First-principles data

VHfTaS6 (R3, #146) / HSE06+D3(BJ) / magnetic moment 0.22 μ_B/atom
VPt3Se6Te2 (P3m1), +1% uniaxial strain along [11-20] / LDA / magnetic moment 0.13 μ_B/atom
V10FeCo (I4/mmm) / r²SCAN (remark: doubtful) / magnetic moment 0.04 μ_B/atom
Co2Pt (C2/m, #12), moments alternating up-down-up-down / PBEsol / magnetic moment 0.00 μ_B/atom
LaIrCoO6 (P312, #149) / optB88-vdW / magnetic moment 0.29 μ_B/atom
Co3Pd2Fe3 (P3m1, #156), cell parameters taken from Co3Pd2Ge3 / LDA / magnetic moment 1.71 μ_B/atom
CaMn2C2 (Fddd, #70), alternating spin-up and spin-down (010) planes / v2-sregTM / magnetic moment 0.00 μ_B/atom
IrCo4Ag (P3m1, #156) / optB86b-vdW / magnetic moment 1.13 μ_B/atom
Fe2Ni (Immm, #71) / AM05 / magnetic moment 1.94 μ_B/atom
Rb4IrS4 (C2/m), on the lattice of Cs4IrS4 / TASK / magnetic moment 0.33 μ_B/atom
Fe2CoNiGe8 (Immm, #71), -0.8% isotropic strain within the (010) plane / PBEsol / magnetic moment 0.10 μ_B/atom
Sn2MnTe4 (C2/m, #12), ↑↑↓ / SOGGA / magnetic moment 0.17 μ_B/atom
Co6Fe3Al2In (Immm), -2.25% uniaxial strain along [100] / HSE06 / magnetic moment 1.39 μ_B/atom
Fe2Co (P-3m1, #164), +1.2% isotropic strain within the (0001) plane / PBEsol+SOC / magnetic moment 2.28 μ_B/atom
Ru3Ir2Co2 (R-3m, #166) / r2SCAN+rVV10 / magnetic moment 0.60 μ_B/atom
Ru2Co2Ag (I4mm, #107), cell parameters taken from Ru2Co2Cu / MGGAC / magnetic moment 0.76 μ_B/atom